Calculated properties

With GGA-PBEsol, we obtain for Ta5VCN2 in P3m1 a volume of 12.9 Å³/atom.

With SevenNet-0 (machine-learned potential), we obtain for Sc2Pt4Cu2B in I4/mmm, no. 139 a volume of 14.7 Å³/atom.

Calculations on InVSe2 in P-6m2, no. 187 with MACE-MPA-0 (machine-learned potential) yield a volume of 22.7 Å³/atom.

With PET-OMat-S (machine-learned potential), we obtain for TiMoGeSi3 in C2, no. 5 a volume of 14.3 Å³/atom.